gaseous FeOF2⁻ (sextet, anion of: difluorooxoiron) was studied in ωB97X-D3(BJ), where its Hirshfeld charge on the Fe atom equals 0.42 e, its Hirshfeld charge on the O atom equals -0.57 e, its Hirshfeld charge on each F atom equals -0.42 e, its Hirshfeld spin population on the Fe atom equals 4.05, its Hirshfeld spin population on the O atom equals 0.68 and its Hirshfeld spin population on each F atom equals 0.14.